DFT results

formula & space group & case & functional & remark & formation energy relative to that of B's most stable site (extreme Ti-rich limit, where a native defect costs no energy) [eV] & formation energy relative to that of B's most stable site (extreme Si-rich limit, where a native defect costs no energy) [eV] & formation energy relative to that of B's most stable site (chemical potentials midway between their two extremes) [eV] \\
\hline
TiSi2 & Fddd & off-center B on the Ti site, a < b < c & r2SCAN meta-GGA & not checked against measurements & 4.78 & 1.12 & 2.95 \\